{"compound": "Cd5HgO6", "space_group": "C2/m", "system": "(010) surface, 15.0 Å film", "method": "optPBE-vdW", "remark": "doubtful: it includes the strain energy of another functional's geometry", "surface energy σ [J/m2]": 1.4}